First-principles data

- Ir3YCaLi (R3m): r2SCAN meta-GGA (remark: the magnetic order is undecided) net magnetic moment 0.14 μB per atom
- Sc6Ca2SrO12 (P-3): HSE06 hybrid DFT net magnetic moment 0.00 μB per atom
- Ga2Pd2Ca (I4/mmm): GGA-PBEsol net magnetic moment 0.00 μB per atom
- KICl2 (Pnnm): r2SCAN+rVV10 net magnetic moment 0.00 μB per atom
- PdNaRbO2 (P21/m): r2SCAN meta-GGA net magnetic moment 0.00 μB per atom
- IrNbAs (Pnma): GGA-PBE net magnetic moment 0.00 μB per atom
- NbTaBaO6 (Pc): r2SCAN meta-GGA net magnetic moment 0.00 μB per atom
- AgBiSbAs5P8 (P21/m): r2SCAN meta-GGA net magnetic moment 0.00 μB per atom
- GeSiHI (P3m1): r2SCAN meta-GGA net magnetic moment 0.00 μB per atom
- Ti2K2O5 (C2/m): r2SCAN+rVV10 net magnetic moment 0.00 μB per atom
- YAu2Si2 (I4/mmm): GGA-PBEsol net magnetic moment 0.00 μB per atom
- InMg2Li (Pmmn): GGA-PBE net magnetic moment 0.00 μB per atom
- PbLi2Ge (Fm-3m): r2SCAN+rVV10 net magnetic moment 0.00 μB per atom
- delafossite CuInO2 (R-3m): optB86b-vdW net magnetic moment 0.00 μB per atom
- Ni4La3As4O2 (I4/mmm): r2SCAN meta-GGA net magnetic moment 0.00 μB per atom
- FeMnN2 (P4/mmm): r2SCAN meta-GGA (remark: the magnetic order is undecided) net magnetic moment 0.01 μB per atom
- BeB2S4 (I-4): r2SCAN meta-GGA net magnetic moment 0.00 μB per atom
- Ba2Sc2Ge2O (I4/mmm): r2SCAN+rVV10 net magnetic moment 0.00 μB per atom
- Mg2P2Se6 (P-31m): r2SCAN+rVV10 net magnetic moment 0.00 μB per atom
- Co2Y2Ca (P-6m2): r2SCAN meta-GGA net magnetic moment 0.00 μB per atom
- Cu2SrSiAs (I4mm): r2SCAN meta-GGA net magnetic moment 0.00 μB per atom
- SnCuSc (P63mc): GGA-PBEsol net magnetic moment 0.00 μB per atom
- Au5Mg (Cmmm): r2SCAN meta-GGA net magnetic moment 0.00 μB per atom
- MoBe4C3 (P63/mmc): r2SCAN meta-GGA net magnetic moment 0.00 μB per atom
- alpha-PtO2 (P-3m1): r2SCAN+rVV10 net magnetic moment 0.00 μB per atom
- Hf2GaSb3 (P-4m2): r2SCAN+rVV10 net magnetic moment 0.00 μB per atom
- Li2PdPt (P63/mmc): r2SCAN meta-GGA net magnetic moment 0.00 μB per atom
- PtBi2TeSe4 (P3m1): r2SCAN+D4 net magnetic moment 0.00 μB per atom
- HfSrP2 (R-3m): r2SCAN meta-GGA net magnetic moment 0.00 μB per atom
- Rh3Ca2Na2H12 (Fmmm): r2SCAN meta-GGA net magnetic moment 0.00 μB per atom
- LaKGe4 (P-3m1): r2SCAN meta-GGA net magnetic moment 0.00 μB per atom
- SrBa2O2 (P-3m1): r2SCAN meta-GGA net magnetic moment 0.00 μB per atom